Computed values

PET-OMAD-S (machine-learned potential) predicts that CaMgMo2N6 (P1) has a min. optical phonon freq. at Γ (imag. as negative) of 111.0 cm⁻¹.
DFT-PBEsol predicts that CoAu2Pd (P4/mmm) has a min. optical phonon freq. at Γ (imag. as negative) of 79.40 cm⁻¹.
DFT (r2SCAN) predicts that CoAl4Ni2Cu (P4mm) has a min. optical phonon freq. at Γ (imag. as negative) of 118.3 cm⁻¹.
DFT-PBEsol gives ordered Hf0.5Zr0.5Ag4 (C2/m) a min. optical phonon freq. at Γ (imag. as negative) of 57.33 cm⁻¹.
MACE-MPA-0 (machine-learned potential) gives BeCdHgTe3 (P3m1) a min. optical phonon freq. at Γ (imag. as negative) of 22.70 cm⁻¹.
PET-OMAD-S (machine-learned potential) gives Ag3TlGa2S6 (I-4) a min. optical phonon freq. at Γ (imag. as negative) of 31.26 cm⁻¹.
rVV10 gives C15H7Cl2N4O2 (P21/c) a min. optical phonon freq. at Γ (imag. as negative) of 25.97 cm⁻¹.
DFT-PBEsol predicts that GaAlBSb3 (Cm) has a min. optical phonon freq. at Γ (imag. as negative) of 53.23 cm⁻¹.